Simulation summary

compound	system	functional	remark	E_t − E_v (0/-1), Si [eV]
interstitial hydrogen near the interfaces of a ZrO2/SiO2 bilayer dielectric on Si(001)	d = 0.7 Å into a-SiO2 from the first SiO2/ZrO2 interface (interface 2), 1×O in the +1 state, 1×Zr in the -1 state	HISS	one site in one model; one charge is only metastable; the H stays a proton, with its electrons on the stack's own atoms; its depth differs with its charge; the same calculation in HSE06 missed its lab check	-1.25